Computed values

At the r2SCAN level, LaLu3Te4F4 (Imm2) shows an atomic volume of 21 A^3/atom.
At the PBEsol level, ZnSiPSb (Cc) (+0.75% biaxial strain in the (001) plane) shows an E_strained − E_unstrained of 0.827 meV/atom and a ⟨σ∥⟩ (tension positive) of 0.779 GPa.
According to PBEsol, rhombohedral TiV₂MoS₆ (No. 146) has an E_f of -1.1 eV per atom.
According to r2SCAN, monoclinic PdCu₂ (No. 12) (at 4 GPa) has an atomic volume of 12 A^3/atom.